Computed values

Crystal; Symmetry; Case; Functional; Remark; Result
TiSe; P6̄m2; S_Se, 1 in every 18 substituted; DFT-PBEsol; -; electronic density of states near the Fermi level (within about 0.4 eV) 0.357 states/eV per atom
lithium niobate-type ZnGeO₃; -; Cd_Zn, 1 in every 8 substituted; DFT-HSE06; -; "calculated width of the largest electronic gap close to EF 3.563 eV; calculated occupied-unoccupied gap 3.563 eV"
ZrTiN; Pmmn; (010) surface plane, t_film = 10.3 Å; HISS; doubtful: it includes the strain energy of another functional's geometry; surface energy γ 1.90 J m-2
AuTlS2; P4/mbm; (100) surface, 11.1 Å film; DFT-r2SCAN; -; electron affinity 5.04 eV
Sc₃Ir₂Zn; P4/mmm; (101) surface plane, t_film = 6.1 Å; HSE12; doubtful: it includes the strain energy of another functional's geometry; surface energy γ 2.13 J m-2
ordered In₀.₅Al₀.₅As₀.₂₅Sb₀.₇₅; Cm; Te_As (next to 3 Al and 1 In), 1 in every 6 substituted; DFT-HSE06; doubtful; "total magnetization of the cell 0.000 Bohr magnetons; largest local magnetic moment (spin contribution) 0.000 Bohr magnetons"
RuNiGe4; I4/mcm; Ga substituting for Ge, 3.12% Ga; DFT-r2SCAN; -; "lattice constant a 5.860 Å; cell parameter along the c axis 10.49 Å; mean distance between the dopant and its 6 nearest neighbours 2.598 Å; relative change in volume per atom 0.015 %"
Ba2InO3Cl; P4/nmm; (100) surface, 4.2 Å film; vdW-DF; doubtful: it includes the strain energy of another functional's geometry; surface energy γ 0.70 J m-2
Co2Pt3Ni4; C2/m; (100) surface, 10.4 Å film; r2SCAN+rVV10; doubtful: it includes the strain energy of another functional's geometry; surface energy γ 2.82 J m-2
Ta₂S; P4/nmm; sheet, 1-layer-thick film; r2SCAN+D3(BJ); -; cleaving energy 0.95 J m-2
Ti₄WRu₃; P4/mmm; -; PET-MAD-S 1.6 (machine-learned potential); -; cell volume per atom 14.9 Å^3/atom
ordered Ga₀.₅Al₁.₅BP₃; C2; Ge_P (next to 2 Al and 2 B), 1 in every 18 substituted; CAM-B3LYP; -; "calculated occupied-unoccupied gap 2.937 eV; total magnetization of the cell 1 Bohr magnetons; largest local magnetic moment (spin contribution) 0.173 Bohr magnetons"
Ga₃Al₂N₃P₂; R3m; (112̄0) surface plane, t_film = 6.8 Å; DFT-r2SCAN; -; electron affinity 3.96 eV
Sr2B2S5; P1; Sb substituting for S (site 5 of 5), 1 in 20; WC; -; "total magnetization of the cell 1 Bohr magnetons; largest local magnetic moment (spin contribution) 0.603 Bohr magnetons"
PbCO₂Cl; C2/m; (110) surface plane, t_film = 16.6 Å; TASK; -; E_vac − E_VBM 6.75 eV
Cd6S2SeTe3; P3m1; neutral Se-on-Te antisite (site 1 of 3), 36-atom cell; DFT-HSE06; -; "calculated width of the largest electronic gap close to EF 0.936 eV; calculated occupied-unoccupied gap 0.936 eV"
SrBiAsO5; P-1; N substituting for O (site 5 of 5), 1 in 30; DFT-PBEsol; -; "total magnetization of the cell 1 Bohr magnetons; largest local magnetic moment (spin contribution) 0.389 Bohr magnetons"
Ga₂Al₃BAs₆; Cm; Alᵢ (q = 0), periodic cell with 72 atoms; DFT-r2SCAN; -; max. displacement of host atoms 1.064 Å
ordered Ta₁.₅Nb₀.₅Mn; P4/mmm; -; SevenNet-l3i5 (machine-learned potential); -; bulk elastic modulus 209 GPa
SrCa₂ZnN; Pmmm; -; optPBE-vdW; -; electronic density of states near the Fermi level (within about 0.4 eV) 0.708 states/eV per atom
La₃AlO; Cmcm; (100) surface plane, t_film = 3.8 Å; DFT-r2SCAN; -; "average nearest-neighbor distance 2.542 Å; slab thickness d between the centres of the outermost atoms 2.794 Å; shortest nearest-neighbor distance 2.273 Å"
FeCu₃O₆; Cmmm; F_O (4-fold site), 1 in every 18 substituted; vdW-DF-cx; not the ground state; "electronic density of states near the Fermi level (within about 0.4 eV) 0.586 states/eV per atom; spin polarisation near the Fermi level 16.82 %; total magnetization of the cell 8.453 Bohr magnetons; largest local magnetic moment (spin contribution) 3.686 Bohr magnetons"
LaZrNbN₃; P2₁/m; (010) surface plane, t_film = 9.9 Å; DFT-PBEsol; -; electronic density of states near the Fermi level (within about 0.2 eV) 0.463 states/eV per atom
Mg₄YPt₅; P4/mmm; Pt_Mg (q = 0) (10-fold site), periodic cell with 40 atoms; r2SCAN+SOC; -; electronic density of states near the Fermi level (within about 0.4 eV) 0.334 states/eV per atom